DFT results

At the DFT (LDA) level, PbGe₂C [P3m1, #156] shows a N(E) within ~0.2 eV of E_F of 0.466 states/eV per atom and a ⟨v_F⟩ of 7.067 10⁵ m/s.